First-principles data

[HISS] C replacing O, plus added H, near the interface of an amorphous HfO₂ layer on amorphous InGaZnO₄, 3.7 Å into the amorphous InGaZnO4 from interface 2 (remark: one site in one model; shallow levels aren't counted; the passivant doesn't stay bonded at the defect; includes a wider rearrangement of the stack; its depth differs with its charge): preferred charge state for a Fermi level at the valence band top of amorphous InGaZnO₄ = 7 e, stable charge state at the CBM of amorphous InGaZnO₄ = 5 e
[TASK] W on Ga's site with added H near the interface of amorphous SiO2 on amorphous InGaZnO4 (model 2), 1.8 Å into the amorphous InGaZnO4 from interface 1 (remark: one site in one model; shallow levels aren't counted; the passivant doesn't stay bonded at the defect; includes a wider rearrangement of the stack): preferred charge state for a Fermi level at the valence band top of amorphous InGaZnO₄ = 4 e, stable charge state at the CBM of amorphous InGaZnO₄ = 0.00 e